Simulation summary

hydroxylated monoclinic ZrO2(-111) surface (4.5 bridging OH/nm²), surface Zr atom (bonded to 6 O, and to O of the adsorbate; 1.3 Å below the adsorbate-free surface's top heavy atom) beside intact adsorbed MeSO3H, surface coverage 0.75 nm⁻² by PBEsol ΔSCF on r2SCAN+rVV10 geometries (remark: its lab check passed, but had no case like this; its calibration, in a metal, may not carry over; at best metastable, as a reacted form is lower; a bond of the surface opens; less sure for a transition metal in a compound) → binding energy E_b of the zirconium 3d5/2 level with respect to the vacuum level of the surface without adsorbates (calibrated to one measured line) 186.14 eV